Simulation summary

Calculations on the reaction Hf-N + H2O → Hf-OH + H-N of one molecule with one Hf-N bond in vitreous Hf2Si2O5N2 (single typical bond, r = 2.08 Å, nearest neighbors 5 O + 2 N for the attacked Hf and 1 Si + 2 Hf for the leaving N, θ = 106° and 122° to the bond at that N) with r2SCAN+rVV10 (remark: this method missed its lab check on reaction energies; a learned potential made the glass; other bonds change too; the search is unsure in glasses with a metal; the attacked bond doesn't fully break) yield a free energy of reaction (each gas at 1 bar, 25 °C) of 0.76 eV, a free energy of reaction (each gas at 1 bar, 400 °C) of 1.43 eV and a free energy of reaction (each gas at 1 bar, 900 °C) of 2.28 eV.
Calculations on the reaction Si-C + H2 → Si-H + H-C of one molecule with one Si-C bond in Si32C16O48H32 model of organosilicate glass (SiCOH) in which one bridge in four is CH2 (for one representative 1.88 Å Si–C bond, attacked Si coordinated by 2 O and 2 C, leaving C by 2 H and 2 Si, at 107°, 108° and 118° to the breaking bond) with r2SCAN+rVV10 (remark: this method missed its lab check on reaction energies; the glass is a bond-switching model) yield a free energy of reaction (each gas at 1 bar, 25 °C) of 0.99 eV, a free energy of reaction (each gas at 1 bar, 400 °C) of 1.49 eV and a free energy of reaction (each gas at 1 bar, 900 °C) of 2.16 eV.
Calculations on the reaction Si-C + HF → Si-F + H-C of one molecule with one Si-C bond in hydrogenated amorphous silicon carbonitride (SiCN:H) with 39% H (modelled as Si36N22C28H54) (at one 1.87 Å bond picked for a low transition state, with the attacked Si bonded to 4 C, and the leaving C to 1 H and 3 Si at angles of 85°, 104° and 123° to the bond) with r2SCAN+rVV10 (remark: this method missed its lab check on reaction energies; the glass is a bond-switching model) yield a free energy of reaction (each gas at 1 bar, 25 °C) of -1.07 eV, a free energy of reaction (each gas at 1 bar, 400 °C) of -0.48 eV and a free energy of reaction (each gas at 1 bar, 900 °C) of 0.30 eV.
With r2SCAN+rVV10, we obtain for the reaction Ta-O + H2 → Ta-H + H-O of one molecule with one Ta-O bond in amorphous Ta2O5 (at one 1.95 Å bond picked as typical, with the attacked Ta bonded to 6 O, and the leaving O to 2 Ta at an angle of 145° to the bond) (remark: this method missed its lab check on reaction energies; a learned potential made the glass; other bonds change too; the search is unsure in glasses with a metal; reducing the cations instead may be far more favourable; the attacked bond doesn't fully break) a free energy of reaction (each gas at 1 bar, 25 °C) of 1.96 eV, a free energy of reaction (each gas at 1 bar, 400 °C) of 2.49 eV and a free energy of reaction (each gas at 1 bar, 900 °C) of 3.21 eV.
With r2SCAN+rVV10, we obtain for the reaction B-O + HF → B-F + H-O of one molecule with one B-O bond in borosilicate glass with an atomic ratio B:Si = 4:15 (modeled as Si30B8O72) (one representative 1.36 Å B–O bond in a 145° B–O–Si linkage, with 3 O ligands on the attacked B and 1 B and 1 Si on the leaving O) (remark: this method missed its lab check on reaction energies; the glass is a bond-switching model; the attacked bond doesn't fully break) a free energy of reaction (each gas at 1 bar, 25 °C) of 0.34 eV, a free energy of reaction (each gas at 1 bar, 400 °C) of 0.93 eV and a free energy of reaction (each gas at 1 bar, 900 °C) of 1.68 eV.
With r2SCAN+rVV10, we obtain for the reaction Si-O + NH3 → Si-NH2 + H-O of one molecule with one Si-O bond in methyl-terminated OSG (SiCOH) with Me/Si ≈ 0.33 (Si30C10O55H30 cell) (for one 1.62 Å Si–O bond chosen for its low-energy transition state, attacked Si coordinated by 4 O, leaving O by 2 Si, Si–O–Si angle 122°) (remark: this method missed its lab check on reaction energies; the glass is a bond-switching model) a free energy of reaction (each gas at 1 bar, 25 °C) of 0.71 eV, a free energy of reaction (each gas at 1 bar, 400 °C) of 1.32 eV and a free energy of reaction (each gas at 1 bar, 900 °C) of 2.07 eV.
Calculations on the reaction Si-O + HF → Si-F + H-O of one molecule with one Si-O bond in phosphorus-doped oxide (PSG) with 1 P per 8 Si (Si32P4O74 cell) (scission of one 1.63 Å bond chosen for its low-energy product, with 4 O around the attacked silicon and 2 Si subtending 156° at the leaving oxygen) with r2SCAN+rVV10 (remark: this method missed its lab check on reaction energies; the glass is a bond-switching model) yield a free energy of reaction (each gas at 1 bar, 25 °C) of -0.48 eV, a free energy of reaction (each gas at 1 bar, 400 °C) of 0.08 eV and a free energy of reaction (each gas at 1 bar, 900 °C) of 0.81 eV.
Calculations on the reaction Si-C + HF → Si-F + H-C of one molecule with one Si-C bond in H-containing amorphous SiBCN (8 at.% H, simulated as Si₂₈B₂₄N₅₄C₈H₁₀) (one bond selected for low E_TS, r = 1.98 Å, θ(Si–C–X) = 97°/102°/136°, nearest neighbors of attacked Si: 3 N and 1 C, of leaving C: 1 B and 3 Si) with r2SCAN+rVV10 (remark: this method missed its lab check on reaction energies; the glass is a bond-switching model; other bonds change too; this glass's gap and easiest reactions may be those of defects; the molecule splits at another bond first) yield a free energy of reaction (each gas at 1 bar, 25 °C) of 1.68 eV, a free energy of reaction (each gas at 1 bar, 400 °C) of 2.31 eV and a free energy of reaction (each gas at 1 bar, 900 °C) of 3.15 eV.